{"formula": "AuCu4Ag", "sg": "F-43m, cubic", "case": "on the lattice of AuCu4In", "xc": "HSE", "density of states within about 0.2 eV of the Fermi level [states/eV per atom]": 0.254}